Calculated properties

crystal	symmetry	case	theory	result
NaSb	No. 14	-	AMSET without the carriers' screening of phonons (r2SCAN's bands fitted to HSE06's, with spin-orbit coupling)	share of polar phonons in the pure crystal's scattering of holes at 600 K 95 %; ratio of the best axis's peak power factor with holes at 600 K by AMSET to the worst axis's at that doping 3.9; peak power factor with holes at 600 K by AMSET along the best axis 16.7 μW/(cm K²); conductivity with 10¹⁹ holes per cm³ at 600 K by AMSET 13 S/cm; mobility with 10¹⁹ holes per cm³ at 600 K by AMSET 8 cm²/(V s)
CdSnP2 chalcopyrite	-	-	AMSET without the carriers' screening of phonons (r2SCAN's bands fitted to HSE06's, with spin-orbit coupling)	share of polar phonons in the pure crystal's scattering of holes at 600 K 91 %; ratio of the best axis's peak power factor with holes at 600 K by AMSET to the worst axis's at that doping 1.0; peak power factor with holes at 600 K by AMSET along the best axis 41.4 μW/(cm K²); conductivity with 10¹⁹ holes per cm³ at 600 K by AMSET 71 S/cm; mobility with 10¹⁹ holes per cm³ at 600 K by AMSET 44 cm²/(V s)
Cu2InGaTe4	No. 82	temperature: 600, bands: hse06, carriers: holes, doping: 19	AMSET without the carriers' screening of phonons (r2SCAN's bands fitted to HSE06's, without spin-orbit coupling)	share of polar phonons in the pure crystal's scattering of holes at 600 K 85 %; rate at which polar phonons scatter holes in the pure crystal at 600 K 44.9 per ps; conductivity with 10¹⁹ holes per cm³ at 600 K by AMSET 85 S/cm; Seebeck coefficient with 10¹⁹ holes per cm³ at 600 K by AMSET 441 μV/K
Sn2SeS	No. 14	temperature: 600, bands: hse06, carriers: holes, doping: 19	AMSET without the carriers' screening of phonons (r2SCAN's bands fitted to HSE06's, with spin-orbit coupling)	share of polar phonons in the pure crystal's scattering of holes at 600 K 88 %; rate at which polar phonons scatter holes in the pure crystal at 600 K 110.1 per ps; Seebeck coefficient with 10¹⁹ holes per cm³ at 600 K by AMSET 390 μV/K
Sr3AsP2	P-62m	-	AMSET without the carriers' screening of phonons (r2SCAN's bands fitted to HSE06's, with spin-orbit coupling)	share of polar phonons in the pure crystal's scattering of holes at 600 K 97 %; ratio of the best axis's peak power factor with holes at 600 K by AMSET to the worst axis's at that doping 2.0; peak power factor with holes at 600 K by AMSET along the best axis 8.2 μW/(cm K²); conductivity with 10¹⁹ holes per cm³ at 600 K by AMSET 19 S/cm; mobility with 10¹⁹ holes per cm³ at 600 K by AMSET 12 cm²/(V s)
CdBeSe2	No. 122	-	AMSET without the carriers' screening of phonons (r2SCAN's bands fitted to HSE06's, with spin-orbit coupling)	share of polar phonons in the pure crystal's scattering of holes at 600 K 97 %; ratio of the best axis's peak power factor with holes at 600 K by AMSET to the worst axis's at that doping 1.0; peak power factor with holes at 600 K by AMSET along the best axis 9.4 μW/(cm K²); conductivity with 10¹⁹ holes per cm³ at 600 K by AMSET 16 S/cm; mobility with 10¹⁹ holes per cm³ at 600 K by AMSET 10 cm²/(V s)
BiScS3	No. 161	-	AMSET without the carriers' screening of phonons (r2SCAN's bands fitted to HSE06's, with spin-orbit coupling)	share of polar phonons in the pure crystal's scattering of holes at 600 K 98 %; ratio of the best axis's peak power factor with holes at 600 K by AMSET to the worst axis's at that doping 1.7; peak power factor with holes at 600 K by AMSET along the best axis 9.8 μW/(cm K²); conductivity with 10¹⁹ holes per cm³ at 600 K by AMSET 8 S/cm; mobility with 10¹⁹ holes per cm³ at 600 K by AMSET 5 cm²/(V s)
Zn3Te2Se	Cc	-	AMSET without the carriers' screening of phonons (r2SCAN's bands fitted to HSE06's, with spin-orbit coupling)	share of polar phonons in the pure crystal's scattering of holes at 600 K 95 %; ratio of the best axis's peak power factor with holes at 600 K by AMSET to the worst axis's at that doping 1.3; peak power factor with holes at 600 K by AMSET along the best axis 14.1 μW/(cm K²); conductivity with 10¹⁹ holes per cm³ at 600 K by AMSET 32 S/cm; mobility with 10¹⁹ holes per cm³ at 600 K by AMSET 20 cm²/(V s)